DFT results

[B2GP-PLYP-D3(BJ)//ωB97X-D3(BJ)] gas-phase ion-pair formation e⁻ + TiCl(OMe) → TiCl⁺ + OCH3⁻ + e⁻ (remark: not checked against measurements): minimum energy thermochemically required for the reaction at 0 K = 10.41 eV
[HSE06//r2SCAN+rVV10] isolated Pd atom on H–Si(111) with one H bonded to every outermost Si atom (remark: the same calculation in r2SCAN+rVV10 missed its lab check on barriers; it lies within the top layers, so is no ordinary adatom): lowest-barrier direction's hop activation energy = 0.337 eV
[LAK on r2SCAN geometries] heavily doped InGaZnO4 (R3m) in which 3.1×10²¹ tantalum atoms per cm³ replace 25% of the zinc atoms, gallium and zinc occupying different crystal layers, neutral dopant superlattice, r2SCAN cell parameters of the undoped host, site symmetry m (Cs), SOC excluded (remark: not checked against measurements; another form is close in energy, and other methods may prefer it; the valence band edge is ill-defined): mean energy of the second-lowest majority-spin Ta d level in the conduction band (above the valence band edge) = 4.41 eV, bottom of the second-lowest majority-spin Ta d level in the conduction band (above the valence band edge) = 3.94 eV, top of the second-lowest majority-spin Ta d level in the conduction band (above the valence band edge) = 4.78 eV, filling of the second-lowest majority-spin Ta d level in the conduction band = 22 %, share on Ta of the second-lowest majority-spin Ta d level in the conduction band = 53 %
[r2SCAN+rVV10//rev-vdW-DF2] elementary step Al(C2H5)Cl2* → Al(C2H5)Cl* + Cl* at the Al/Ni-terminated (110) surface of NiAl (remark: this method puts whole depositions too far uphill): energy change of the surface reaction, each species adsorbed on its own = 0.18 eV
[r2SCAN+rVV10] wurtzite GaN alloyed with Sr and Ge at 25% and 25% of the cation sites, respectively, fully relaxed, single Ga24Sr12Ge12N48 SQS, single domain (remark: the gap is narrow, which makes responses unsure): clamped-ion contribution to the piezoelectric constant e33 = -0.71 C/m², e33 (internal-strain contribution) = 1.57 C/m², clamped-ion elastic stiffness constant c33 = 336 GPa
[HSE06] Dy2O3 (Ia-3), interstitial N (remark: a lower state may be missing; a further charge may be stable; this method missed its lab check): q_max (stable charge states) = 3 e
[DD-r2SCAN] alpha-quartz silica (P3_221), nearest-neighbor H_i–Mg_Si pair, M_tot = 0 μ_B at q = +1, M_tot = 1 μ_B at q = 0, metastable state at q = 0 (remark: it has rearranged away from the named sites; a lower electronic state was found; one vibration describes it poorly; such barriers missed their lab check, and real ones can be far lower): nonradiative electron capture barrier in the Marcus approximation, charge state +1 before capture = 0.36 eV, classical barrier to hole trapping by the defect in charge state 0, from configuration-coordinate curves = 0.28 eV, nonradiative hole capture barrier in the Marcus approximation, charge state 0 before capture = 0.17 eV
[rev-vdW-DF2] surface reaction cyclo[CH(SiH3)CHCHCHCH]* → (C5H5)* + SiH3* over the Si-terminated (110) plane of Mo3Si: silicon-carbon distance in the activated complex (bond being broken) = 2.47 Å, imaginary frequency of the transition state (magnitude, rigid slab) = 111 cm^-1, net charge on the adsorbate at the saddle point (Bader partitioning) = -0.65 e, ZPE correction to Ea,fwd = -0.03 eV
[r²SCAN] amorphous HfO2 between Ru(0001) electrodes, Ru atom (bonded to 9 Ru at 2.56 to 2.78 Å; in the electrode's outer plane) in a stack (remark: one small model of the interface; the stack has a lower, rebuilt form): Bader atomic charge QB(Ru) in the electronic ground state = 0.06 e
[r2SCAN+rVV10] amorphous Si3N4 with 4.3 NH2 and 4.3 NH per 100 Å² of surface, HfCl4 adsorbed on a full inhibitor layer of acetic acid (bound by AcOH + NH2* → C2H3O2* + NH3; 4.3 per nm²), surface cell area 1.16 nm² (remark: one patch of a glass that a learned potential made; the slab has a lower form): closest Cl···H contact, Cl of the molecule to H of the surface = 2.47 Å, smallest separation between an Hf atom of the molecule and an O atom of an inhibitor = 2.20 Å, height of the precursor's Hf relative to the undisturbed layer's topmost non-H atom = 0.5 Å, Bader charge of the adsorbate = -0.09 e
[r²SCAN] a-InGaZnO4 at a low density of 5.53 g/cm³, Zn atom (bonded to 4 O; 3.79 Å from the defect) at an O vacancy holding one H (charge -1; as H on metal; the missing O was bonded to 1 In, 1 Ga and 2 Zn; nearest metals Zn at 1.9 Å, Ga at 1.9 Å, In at 2.3 Å, Zn at 2.4 Å and Ga at 3.5 Å) (remark: such values missed their lab check; a learned potential made the glass; it may ionize in a larger cell; metals trap two of the electrons, and in HSE06 such forms are almost never as stable as charge +1): nuclear quadrupole coupling constant C_Q of ⁶⁷Zn = 35.5 MHz, ηQ = 0.55
[transition-state theory on r2SCAN+rVV10] MgSiO3 (amorphous), reaction Si-O + H2O → Si-OH + H-O of one molecule with one Si-O bond, local environment of one typical 1.62 Å bond: 4 O around the attacked Si, 1 Si and 2 Mg around the leaving O, whose remaining bonds make 98° and 130° with that bond (remark: not checked against measurements; a learned potential made the glass; other bonds change too; includes the molecule's move from another atom, where it may react more easily; rough, as the saddle's unstable mode wasn't resolved; the attacked bond doesn't fully break; no tunnelling or back reaction): log10 of the pre-exponential factor in s⁻¹ at 25 °C, including the zero-point contribution = 12.2, log10 of the pre-exponential factor in s⁻¹ at 400 °C, including the zero-point contribution = 12.4, log10 of the pre-exponential factor in s⁻¹ at 900 °C, including the zero-point contribution = 12.5